1. V_O near the a-HfO2/a-In3GaZn2O8 interface, d_int = 0.5 Å (in a-In3GaZn2O8, from interface #2): DFT (r2SCAN) (remark: one site in one model; one charge is only metastable; the defect moves or rebonds away from this site; a lower structure may be missing; the same calculation in HSE06 missed its lab check) transition level above valence band of amorphous In3GaZn2O8 (+2/0) 2.27 eV
2. interstitial-type H defect near the boundary of non-crystalline Al2O3 on non-crystalline In3GaZn2O8, site in a-In3GaZn2O8 at 3.3 Å from interface no. 2, bound to 1 O in the +1 state and to 1 In plus 1 Zn in the -1 state: hybrid DFT (HSE06) (remark: one site in one model; one charge is only metastable; the glass itself may hold the carrier; this method missed its lab check) transition level above valence band of amorphous In3GaZn2O8 (+1/-1) 2.74 eV, transition level below conduction band of amorphous In3GaZn2O8 (+1/-1) -0.47 eV, transition level above valence band of amorphous Al2O3 (+1/-1) 3.23 eV, transition level below conduction band of amorphous Al2O3 (+1/-1) 2.21 eV